Calculated properties

orthorhombic Sc2Ni2Si (100) (space group Immm, #71), 3.9-Å-thick slab
functional: r²SCAN
⟨dNN⟩: 2.406 Å
film thickness (nucleus to nucleus): 2.209 Å
minimum interatomic distance: 2.256 Å

Cs3ZnH5 (space group I4/mcm), Hg substituting for Zn, 1 in 4
functional: PET-OMAD-S (machine-learned potential)
ΔE_sub: 0.61 eV

trigonal Mo2V2S3Se5 (space group P3m1, #156), Fe substituting for vanadium (Fe_{V}) (next to 6 Se), 1/6 substitution
functional: rev-vdW-DF2
density of states N(E) averaged over approximately EF ± 0.4 eV: 0.317 states/eV per atom
spin polarisation of the electronic states near the Fermi level: -12.12 %
cell spin magnetic moment: 2.098 μB
max. atomic spin moment ms: 0.669 μB

NbPt6Ni2, (100)-oriented film, ≈11-Å-thick layer, indices in the ordered crystal's lattice basis
functional: GGA-PBEsol
density of states N(E) averaged over approximately EF ± 0.2 eV: 0.925 states/eV per atom